PET-OMAD-S (machine-learned potential) gives PtSiTi (space group Pnma, #62) (+1.6% biaxial strain in the (001) plane, other dimensions held) a lowest optical phonon frequency at Γ (imaginary shown as negative) of 72.58 cm^-1.